Computed values

NiPt2Sn4 (C2/m, no. 12) was studied in r2SCAN, where its reflectance at a wavelength of 450 nm equals 58 %, its reflectance at a wavelength of 550 nm equals 60 %, its reflectance at a wavelength of 633 nm equals 63 % and its reflectance at a wavelength of 650 nm equals 63 %.
Within r2SCAN, ErFe6Ge6 (P6/mmm) is found to have a reflectance at a wavelength of 450 nm of 46 %, a reflectance at a wavelength of 550 nm of 50 %, a reflectance at a wavelength of 633 nm of 52 % and a reflectance at a wavelength of 650 nm of 52 %.
Within r2SCAN, LaPd5Sn2 (Immm, no. 71) is found to have a reflectance at a wavelength of 450 nm of 49 %, a reflectance at a wavelength of 550 nm of 57 %, a reflectance at a wavelength of 633 nm of 59 % and a reflectance at a wavelength of 650 nm of 59 %.
Mg5NiZn4 (P4/mmm, no. 123) was studied in r2SCAN, where its reflectance at a wavelength of 450 nm equals 76 %, its reflectance at a wavelength of 550 nm equals 80 %, its reflectance at a wavelength of 633 nm equals 82 % and its reflectance at a wavelength of 650 nm equals 82 %.